Computed values

non-crystalline SiO2 carrying 4.1 OH per nm² of surface, C atom (in C4H12NSi; bonded to N and 3 C) of the adsorbed product of the step O-H* + SiH2(NHtBu)2 → O-SiH2(NHtBu)* + tBuNH2, at a coverage of 0.69/nm² by HSE06 ΔSCF on r2SCAN+rVV10 geometries (remark: not checked against measurements; one small patch, and a learned potential made the glass; the surface is metastable, as it has a lower form; the product may have lower forms) -> core-level C 1s binding-energy shift (relative to C bonded to N and 3 C in gaseous SiH2(NHtBu)2) 0.18 eV
amorphous HfO2 surface with F at an areal density of 6.7 atoms/nm², C atom (bonded to 3 F and C; one of 2 alike) of intact adsorbed hexafluoroacetylacetone (enol), at a coverage of 0.84/nm² by PBEsol ΔSCF on r2SCAN+rVV10 geometries (remark: not checked against measurements; one small patch, and a learned potential made the glass; the surface is metastable, as it has a lower form; a bond of the surface opens) -> core-level C 1s binding-energy shift (relative to C bonded to 3 F and C in gaseous Hhfac, a mean over 2 such atoms) -1.37 eV